First-principles data

[r²SCAN+rVV10] α-quartz SiO2(0001) with 9.7 geminal silanols per nm², C atom (in C8H25N4Zr; bonded to 3 H and N; one of 8 alike) of reacted Zr(NMe2)4 (turned into C8H25N4Zr (with H from the slab, on O)), coverage 0.70 per nm² (remark: other products may be lower): distance from C to its nearest bonded H neighbour = 1.09 Å, length of the longest carbon–hydrogen bond = 1.10 Å, C-N bond distance = 1.44 Å, height along the surface normal, measured from the adsorbate-free slab's topmost heavy atom = 3.2 Å
[DFT-HSE06] beta-Ga2O3 (C2/m), Zn on Ga's site, on the 4i site with 4 O neighbours at a mean 1.85 Å (remark: a lower state may be missing; the host's gap may be too narrow; not checked against measurements): E(0/+) - E_VBM = 0.73 eV, E_CBM - E(0/+) = 3.50 eV, E(−/0) - E_VBM = 0.98 eV, E_CBM - E(−/0) = 3.24 eV; vs experimental value: Ga2O3 (β, C2/m): defect level above the valence band 0.79 eV (film, for Zn, deep acceptor, Zn on Ga site, Mg-Zn co-doped, optical absorption)
[CCSD(T)//ωB97X-D3(BJ)] gaseous SeH(NMe2), name: (dimethylamido)hydridoselenium (remark: not checked against measurements): first vertical ionization energy = 9.06 eV, adiabatic IP = 7.77 eV, adiabatic EA with the anion optimized to a complex of weakly interacting fragments = 0.42 eV, VDE of the anionic complex of weakly interacting fragments = 2.52 eV
[DFT-r2SCAN] Cu substituting for Si at the Σ19 (331)[1-10] symmetric tilt grain boundary in diamond-cubic Si, substituting for Si 3.9 Å from the boundary plane, charge 0, one solute atom per 0.97 nm² (remark: not checked against measurements): energy change on moving the solute from a substitutional site in bulk Si to the segregation site = -0.30 eV
[DD-PBE0] interstitial O in amorphous InGaZnO4 (cooled at 270 K/ps), at a site where it rests at charge 0 as a peroxide ion, with O bonded to Ga at 1.98 Å, Ga at 2.12 Å, and O bonded to In at 2.09 Å, In at 2.22 Å (remark: a learned potential made the glass; not checked against measurements, and a related check on crystals missed; one site in one model): E_CBM - E(2−/0) = 1.67 eV, E(2−/0) - E_VBM = 1.62 eV
[DLPNO-CCSD(T)/CBS//B3LYP-D4 plus ωB97M-V/SMD solvation] aqueous Si-O scission with HCl as the etching species (Si(OH)₂F-OSiH₃ cluster for SiO₂), 3 more waters included explicitly, 1 mol dm⁻³ etchant with its components already associated, proceeds associatively, not by the lowest path found (remark: this method missed its lab check): Gibbs energy of activation at 25 °C taken as the largest increase from the reactants or any preceding minimum = 89.7 kJ mol⁻¹
[r²SCAN+rVV10] a free-standing (111) film of 2 cation layers cut from monoclinic (P21/c) HfO2, with 4 H2O taken up on each face per 49 Å² cell (remark: not checked against measurements; sensitive to the arrangement of H): absolute difference in E_vac between the top and bottom surfaces = 0.01 eV, ionisation potential shift relative to the clean slab (measured from the bulk valence band maximum, averaged over the two faces) = -0.94 eV
[rev-vdW-DF2] 4-layer MoS₂ slab in the AbA CaC AbA BaB configuration, registry given bottom first, anions in caps (remark: not checked against measurements): vacuum-aligned VBM (upper-side vacuum) = -5.576 eV, conduction-band minimum (CBM) measured from the upper-surface vacuum level = -4.587 eV
[harmonic transition-state theory on optB88-vdW//rev-vdW-DF2] the reaction CCHCHCHC* → CCHCHCC* + H* on Ru(10-15) (remark: the same calculation in rev-vdW-DF2 missed its lab check on barriers): lg(k_fwd/s⁻¹) at 200 °C = 4.5, lg(k_fwd/s⁻¹) at 300 °C = 6.1, lg(k_fwd/s⁻¹) at 400 °C = 7.2, lg(k_rev/s⁻¹) at 300 °C, site-normalised, unit coverages = 6.6
[HSE06 ΔSCF on r²SCAN geometries] amorphous 2:1:1 indium-gallium-zinc oxide, Zn atom (neighbours O at 1.93, 2.00, 2.00, 2.10 and 2.28 Å; nearest metal In at 3.02 Å), quenched sample no. 3, free of defects (remark: not checked against measurements; a learned potential made the glass): ΔEB(Zn 2p) with respect to the pristine-film Zn average = -0.23 eV
[DFT-PBEsol] Th at the coincidence-site-lattice interface Ir(111)/bcc Ta(110), 1 solute per 0.77 nm², 6:5 surface unit cell match, twist angle 19.5°, Ta strain 0.8% and -1.3% (remark: the same calculation in r2SCAN missed its lab check; an idealized interface, with no sites tried inside the Ta; the conductor would break within itself first): change in ideal work of separation per segregant atom, Rice-Wang thermodynamic model, segregant on the Ta fracture surface (negative if embrittling) = -0.07 eV
[a collision-limit estimate on ωB97M(2)//PBE0-D3(BJ)] gas-phase reaction Pt(Me-amd)2 → Pt(Me-amd) + Me-amd, Me-amd: N,N'-dimethylacetamidinato (remark: not checked against measurements): log₁₀ of the upper-bound high-pressure-limit rate coefficient in s⁻¹ at 200 °C = -31.5, log₁₀ of the upper-bound high-pressure-limit rate coefficient in s⁻¹ at 300 °C = -22.2, log₁₀ of the upper-bound high-pressure-limit rate coefficient in s⁻¹ at 400 °C = -15.6